We ran r2SCAN+rVV10 on Bi3Se4Br in P21/m, #11 and found that its computed bandgap energy is 1.18 eV.

We ran HSE06 on Li2MgBr4 in Cmmm and found that its computed bandgap energy is 5.80 eV.

We ran an optimally tuned hybrid with spin-orbit coupling on CaZn(CO3)2 in R-3 and found that its computed bandgap energy is 8.02 eV.

When Mg2HfO4 (magnesium hafnium oxide) in Imma, #74 is calculated with HSE06, the computed bandgap energy is 5.99 eV.

When Mg4Hg2CdF12 (magnesium mercury cadmium fluoride) in P-31m, #162 is calculated with HSE06, the computed bandgap energy is 4.36 eV.

We ran HSE06 on LaAuSe2 (lanthanum gold selenide) in Pa-3, #205 and found that its computed bandgap energy is 2.37 eV.

We ran r2SCAN+rVV10 on CsPdBr3 (cesium palladium bromide) in Ibam, #72 and found that its computed bandgap energy is 1.44 eV.

We ran PBE on ScNb3O6 in P6322 and found that its computed bandgap energy is 1.13 eV.